Formula, Symmetry, Theory, Bulk modulus [GPa]
Pd4Fe, I4/m, MACE-MPA-0 (machine-learned potential), 167